Calculated properties

PET-OMAD-S (machine-learned potential) run on Zn2Ti3Zr3Si (space group P-62m, no. 189) (remark: without LO-TO splitting) finished: highest-frequency Γ mode without LO–TO splitting = 393 1/cm
PBEsol run on GaMoNbTi (space group P4mm, no. 99) finished: Debye temperature (elastic) = 416.0 K
LDA run on PbAuSc (space group F-43m, no. 216) finished: volume per atom = 22.5 Å³/atom
PBEsol run on Zr3TiO8 (space group I-42m, no. 121) (remark: without LO-TO splitting) finished: highest-frequency Γ mode without LO–TO splitting = 730 1/cm
SOGGA11 run on Zr2SSeTe2 (space group P3m1, no. 156), pressurized to 1.5 GPa finished: DOS within ~0.2 eV of EF = 0.203 states/eV per atom
PBEsol run on Ga5PAs3Sb (space group Imm2) finished: calculated energy band gap = 0.27 eV
GFN1-xTB (tight binding) run on Sn5Ge4Si (space group Imm2, no. 44), strained +1.5% in shear between [001] and [100] finished: energy relative to the unstrained structure = 0.444 meV/atom, shear stress τ = 0.347 GPa
PBEsol run on InZn3Eu (space group I4mm, no. 107) finished: volume per atom = 20.4 Å³/atom
r2SCAN run on Ga4BP4Sb (space group R3m, no. 160) finished: softest optical mode frequency at q = 0 (negative if unstable) = 43.78 1/cm
GAM run on La2Zn2AsSbO2 (space group P4mm) finished: effective mass of electrons = 0.31 m_e
HSE06 run on cobalt digermanide (CoGe2) (space group Pnnm, no. 58), in the unit cell of IrGe2 finished: magnetic moment per atom = 0.33 μ_B/atom
PBEsol+D3 run on Cs2MgH4 (space group I4/mmm), +1.2% biaxial strain in the (100) plane finished: energy relative to the unstrained structure = 0.717 meV/atom, avg. in-plane stress (+ = tension) = 0.502 GPa
AM05 run on Mn2BaSb2O (space group P4/mmm, no. 123), in the unit cell of BaMn2As2O finished: magnetic moment per atom = 0.00 μ_B/atom
vdW-DF-cx+U run on SrPd2Pt2Ag (space group Imm2) finished: DOS within ~0.2 eV of EF = 0.613 states/eV per atom
rMGGAC run on La2CF2 (space group P-3m1, no. 164) (remark: doubtful) finished: hole effective mass (harmonic mean over directions) = 3.791 m_e
optPBE-vdW run on seleninyl difluoride (SeOF2) (space group Pca21, no. 29), pressurized to 2 GPa finished: calculated energy band gap = 3.94 eV